Calculated properties

Bi₂Sn₂Se₅ (Cm); DFT (r2SCAN); density 6.450 g/cm³; mean distance to the nearest neighbour 2.806 Å; lattice constant a 13.45 Å; lattice constant b 5.936 Å; lattice constant c 9.481 Å; β of the conventional cell 134.4 ° [experiment: Bi2Sn2Se5 (orthorhombic): density = 6.7046 g/cm³ (calculated from X-ray cell)]
W3MoO12 (Pmm2), -3% uniaxial strain along [001]; DFT-PBEsol; energy relative to the unstrained cell 9.322 meV/atom; uniaxial stress, positive in tension -7.658 GPa
InSc₂N₃ (P-3m1), +1% uniaxial strain along [0001]; DFT (r2SCAN); volume 11.9 Å³ per atom
AlPtMo₆ (Pm-3), +2.25% uniaxial strain along [111]; DFT-PBE; density of states within about 0.2 eV of the Fermi level 0.547 states/eV per atom
Ti6AlSiC4 (P-6m2), +1% biaxial strain in the (0001) plane; DFT-PBEsol; lattice constant a 3.078 Å; lattice constant c 17.92 Å; density 4.409 g/cm³; mean distance to the nearest neighbour 2.210 Å; shortest distance from Si to its first shell of neighbours 2.688 Å; longest distance from Si to its first shell of neighbours 2.688 Å [experiment: unstrained Ti3Si0.5Al0.5C2 (alloy, P63/mmc): density = 4.35 g/cm³ (polycrystal, 298 K)]
ZrHfBiLiO₆ (I-4); DFT-PBE; volume 13.4 Å³ per atom
ordered Sc₀.₅In₀.₅N (P4/mmm); DFT-PBE (remark: doubtful); static permittivity 74.2
ordered ScGa₀.₅Al₀.₅O₃ (R3), +3% biaxial strain in the (0001) plane; GW (G₀W₀@PBE); theoretical smallest direct gap 6.085 eV
InCr₂ (I4/mmm); LAK; energy of formation 0.67 eV per atom
GaMnPt₂ (Fm-3m); DFT-PBEsol; net moment 1.01 μB per atom
CoIrSi₂ (Pmc2₁); DFT-PBE; energy of formation -0.62 eV per atom
ordered Hf₀.₅Zr₀.₅O₂ (P2₁/m), -1% uniaxial strain along [100]; DFT (LDA) (remark: doubtful); hole mass (harmonic mean over directions) 1.832 m_e
Pd₃Mn₂Si₂ (Pbam); DFT-PBE; net moment 1.08 μB per atom
ScLa₃O₆ (R-3); WC (remark: doubtful: it includes the strain energy of another functional's geometry); energy of formation -3.49 eV per atom
HfTiN2Cl2, sheet, on the lattice of HfZrN2Cl2; DFT-PBE (remark: doubtful); electron affinity 5.63 eV
V₆O₇F₅ (Amm2), Amm2 order with 43% unlike pairs; hybrid DFT (HSE06); net moment 0.61 μB per atom
AlPtMo₃Nb₃ (Pmm2), -2.25% biaxial strain in the (100) plane; DFT-PBEsol; density of states within about 0.2 eV of the Fermi level 1.107 states/eV per atom; energy relative to the unstrained cell 25.93 meV/atom; mean in-plane stress, positive in tension -11.53 GPa
CdPbS₂ (P3m1), at 3 GPa; PBE0; theoretical smallest direct gap 3.126 eV
Si2As2O (Cmc21); DFT-PBE; lowest optical phonon at the zone centre (negative if imaginary) 72.87 cm⁻¹; mean electronic relative permittivity 8.576; long-wavelength refractive index (mean over directions) 2.929
ordered Ge₀.₆₂₅Si₀.₃₇₅ (P3m1); DFT-PBEsol; lattice constant a 3.943 Å; lattice constant c 12.94 Å; density 4.265 g/cm³; mean distance to the nearest neighbour 2.406 Å; shortest distance from Ge to its first shell of neighbours 2.396 Å; longest distance from Ge to its first shell of neighbours 2.473 Å
SnCu₂Ag (F-43m); DFT (r2SCAN); lattice constant a 6.332 Å; density 9.253 g/cm³; mean distance to the nearest neighbour 2.742 Å
TiHf2O6 (C222); DFT (r2SCAN); theoretical band gap 4.81 eV
Ga6AlP4As3 (R3m), on the lattice of In6AlP4As3; DFT-PBEsol; mean distance to the nearest neighbour 2.534 Å; mean distance from the Ga site to its 4 nearest neighbours 2.564 Å
Ta₂SrBa₃O₉ (P-3m1); DFT-PBEsol; mean electron mass 0.73 electron masses
MgZn3S2Se2 (Amm2); DFT-PBEsol; lattice constant a 3.926 Å; lattice constant b 7.910 Å; lattice constant c 11.13 Å; density 4.250 g/cm³; mean distance to the nearest neighbour 2.380 Å
Ba2HfMnO6 (P4/mmm); DFT-PBEsol (remark: not the ground state; doubtful: it includes the strain energy of another functional's geometry); energy of formation -2.97 eV per atom
PbGe₂SiO₈ (C2); DFT-PBE; volume 16.4 Å³ per atom
PdAuSn8 (C222); DFT-PBEsol; volume 24.1 Å³ per atom
PbMg₃O₄ (I4mm); DFT (LDA) (remark: doubtful: it includes the strain energy of another functional's geometry); energy of formation -2.48 eV per atom
MnCdTe₂ (Cm), +1.5% biaxial strain in the (001) plane; DFT-PBE; mean electron mass 0.13 electron masses
ordered InP₀.₅As₀.₂₅Sb₀.₂₅ (R3m); hybrid DFT (HSE06); theoretical band gap 0.00 eV
trigonal Se (P3121), +3% biaxial strain in the (0001) plane; LAK; mean electron mass 0.31 electron masses